monoclinic B₂S₂O₉ (C2), under biaxial strain of +1% in the (001) plane
functional: r2SCANh
computed bandgap: 8.9 eV

triclinic C₂₆H₈I₂F₁₄N₂O₄ (P1̄)
functional: evGW0@r2SCAN
computed bandgap: 3.7 eV